Computed values

Compound; Theory; Remark; Result
MgF2(110) [P42/mnm]/CdS(110) [F-43m] interface; r2SCAN+rVV10 with HSE06 band edges; -; "valence band offset ΔEv (positive if lower in CdS) -4.84 eV; conduction band offset ΔEc (positive if lower in CdS) 2.69 eV"
HfO2(100) [P42/nmc]/Lu2O3(110) [Ia-3] interface; r2SCAN+rVV10 with HSE06 band edges; -; "valence band offset ΔEv (positive if lower in Lu2O3) 0.111 eV; conduction band offset ΔEc (positive if lower in Lu2O3) 0.700 eV"
Na2O(111) [Fm-3m]/BaO(100) [Fm-3m] interface; r2SCAN+rVV10 with HSE06 band edges; -; "valence band offset ΔEv (positive if lower in BaO) -0.135 eV; conduction band offset ΔEc (positive if lower in BaO) 0.230 eV"
SnO2(100) [P42/mnm]/Ca2SnO4(101) [Pbam] interface, coincidence cell 2; r2SCAN+rVV10 with HSE06 band edges; -; "valence band offset ΔEv (positive if lower in Ca2SnO4) -0.734 eV; conduction band offset ΔEc (positive if lower in Ca2SnO4) -2.36 eV"
Na2O(111) [Fm-3m]/Ca4P2O(101) [I4/mmm] interface; r2SCAN+rVV10 with HSE06 band edges; -; "valence band offset ΔEv (positive if lower in Ca4P2O) -2.50 eV; conduction band offset ΔEc (positive if lower in Ca4P2O) -0.947 eV"
RbBr(100) [Fm-3m]/TbN(100) [Fm-3m] interface; r2SCAN+rVV10 with HSE06 band edges; 4f levels left out; "valence band offset ΔEv (positive if lower in TbN) -3.60 eV; conduction band offset ΔEc (positive if lower in TbN) 1.03 eV"
RbCl(110) [Fm-3m]/Ag2MoO4(110) [Fd-3m] interface; r2SCAN+rVV10 with HSE06 band edges; -; "valence band offset ΔEv (positive if lower in Ag2MoO4) -0.998 eV; conduction band offset ΔEc (positive if lower in Ag2MoO4) 1.80 eV"
LaCrO3(100) [Pnma]/SrTiO3(110) [Pm-3m] interface; r2SCAN+rVV10 with HSE06 band edges; -; "valence band offset ΔEv (positive if lower in SrTiO3) 0.686 eV; conduction band offset ΔEc (positive if lower in SrTiO3) 1.76 eV"
BiOI(001) [P4/nmm]/BaSnO3(110) [Pm-3m] interface, coincidence cell 2; r2SCAN+rVV10 with HSE06 band edges; -; "valence band offset ΔEv (positive if lower in BaSnO3) 0.759 eV; conduction band offset ΔEc (positive if lower in BaSnO3) 0.186 eV"
CaSe(100) [Fm-3m]/CaCN2(01-12) [R-3m] interface; r2SCAN+rVV10 with HSE06 band edges; -; "valence band offset ΔEv (positive if lower in CaCN2) 0.897 eV; conduction band offset ΔEc (positive if lower in CaCN2) -1.11 eV"
HfS2(0001) [P-3m1]/AgAlS2(110) [I-42d] interface; r2SCAN+rVV10 with HSE06 band edges; -; "valence band offset ΔEv (positive if lower in AgAlS2) 0.0142 eV; conduction band offset ΔEc (positive if lower in AgAlS2) -1.33 eV"
SrF2(111) [Fm-3m]/MnPS3(001) [C2/m] interface; r2SCAN+rVV10 with HSE06 band edges; -; "valence band offset ΔEv (positive if lower in MnPS3) -3.11 eV; conduction band offset ΔEc (positive if lower in MnPS3) 2.97 eV"
P63/mmc GaS(0001) on P63/mmc WSe2(0001); r2SCAN+rVV10 with HSE06 band edges; -; "valence band offset ΔEv (positive if lower in WSe2) -1.01 eV; conduction band offset ΔEc (positive if lower in WSe2) -0.152 eV"
PbI2(0001) [P63mc] [4H polytype]/RbDyO2(10-14) [R-3m] interface, coincidence cell 2; r2SCAN+rVV10 with HSE06 band edges; 4f levels left out; "valence band offset ΔEv (positive if lower in RbDyO2) -1.36 eV; conduction band offset ΔEc (positive if lower in RbDyO2) -4.20 eV"
AlN(10-10) [P63mc]/Ge2ON2(010) [Cmc21] interface, coincidence cell 2; r2SCAN+rVV10 with HSE06 band edges; -; "valence band offset ΔEv (positive if lower in Ge2ON2) 0.265 eV; conduction band offset ΔEc (positive if lower in Ge2ON2) 1.45 eV"
NaBr(100) [Fm-3m]/Y3Al5O12(100) [Ia-3d] interface, coincidence cell 2; r2SCAN+rVV10 with HSE06 band edges; -; "valence band offset ΔEv (positive if lower in Y3Al5O12) 0.641 eV; conduction band offset ΔEc (positive if lower in Y3Al5O12) -0.268 eV"